Simulation summary

Task: estimate the GGA-PBEsol result for a (101)-oriented surface of CaMnSb$_{2}$ (P4/nmm, no. 129) (slab thickness = 11.9 Å) (remark: not the ground state).
Answer: mean distance to the nearest neighbour 2.774 Å, distance between the film's outermost nuclei 10.48 Å and shortest distance between two atoms 2.489 Å

Q: What does r²SCAN give for Ag$_{12}$Ga$_{3}$Sn (P4/mmm, no. 123) (remark: doubtful: the k-mesh, or the interpolation on it, may be too coarse)?
A: The lattice constant a is 4.111 Å and the lattice constant c is 16.49 Å.